DFT results

[r2SCAN+rVV10] KTlCl₂ (potassium thallium chloride) (Fm3̄m, no. 225): net magnetic moment μ = 0.00 μ_B/atom